DFT results

We ran r²SCAN+D3(BJ) on H3Se2 (space group P1) and found that its shear modulus (Hill average) is 5.83 GPa, its Young's modulus (Hill average) is 14.55 GPa and its Poisson's ratio (Hill average) is 0.249.
When CuIn4GaO8 (space group F-43m) is calculated with MACE-MPA-0 (machine-learned potential), the shear modulus (Hill average) is 48.70 GPa, the Young's modulus (Hill average) is 128.9 GPa, the elastic constant C11 is 174.2 GPa, the elastic constant C12 is 95.90 GPa, the elastic constant C44 is 56.34 GPa and the Poisson's ratio (Hill average) is 0.324.
When Ba4AsTe2Br (space group I4/mmm) (in the unit cell of Ba4SbTe2Br) is calculated with r²SCAN, the shear modulus (Hill average) is 15.79 GPa, the Young's modulus (Hill average) is 38.98 GPa, the elastic constant C11 is 58.13 GPa, the elastic constant C12 is 8.51 GPa and the elastic constant C13 is 9.78 GPa.
When Ta3PdPt2 (space group P4/mmm) is calculated with MACE-MPA-0 (machine-learned potential), the shear modulus (Hill average) is 94.54 GPa, the Young's modulus (Hill average) is 251.7 GPa, the elastic constant C11 is 382.4 GPa, the elastic constant C12 is 175.1 GPa, the elastic constant C13 is 174.6 GPa and the elastic constant C33 is 427.6 GPa.